Calculated properties

LDA (VWN) predicts that a sheet of VReS4 (+1% biaxial strain in its plane) has a calculated smallest direct gap of 1.227 eV.
LDA predicts that MnVAsP [P3m1] (at 1.5 GPa) has a net moment of 0.33 μB/atom.
HSE gives V$_4$GaTe$_8$ [F$\bar{4}$3m] a largest spin moment on one atom of 2.107 μB.
LDA gives ScNbO4 [P-4m2] a hole mass (harmonic mean over directions) of 1.391 m_e.
LDA gives Al$_5$InSb$_6$ [P31m] (-1% (0001) biaxial strain) a volume of 29.1 Å³/atom.
SCAN predicts that Ba$_6$PtSnO$_2$ [P4/mmm] has a calculated band gap of 0.00 eV.
GFN1-xTB (tight binding) gives In$_8$PAs$_7$ [I$\bar{4}$2m] (remark: without LO-TO splitting) a top optical phonon of 328 cm-1.
SevenNet-0 (machine-learned potential) gives ZrSiC$_2$ [P3m1] (remark: doubtful: the cell is unstable against strain in DFT) a bulk modulus of 198 GPa.
PBE+D3(BJ) predicts that MgH4ZnO4 [P2/m] (+1.2% biaxial strain in the (100) plane) has an energy relative to the unstrained cell of 1.139 meV/atom and a mean in-plane stress, positive in tension of 2.346 GPa.
HSE06@PBE predicts that Ga₂YBN₄ [Pm] has a calculated smallest direct gap of 2.952 eV.
SCAN gives SnWS$_4$ [P3m1] (remark: doubtful: it includes the strain energy of another functional's geometry) an energy of formation of -0.39 eV/atom.
vdW-DF-cx gives In$_3$GaAs$_4$ [P$\bar{4}$3m] (-0.8% uniaxial strain parallel to [111]) an energy relative to the unstrained cell of 0.371 meV/atom and a uniaxial stress, positive in tension of -0.618 GPa.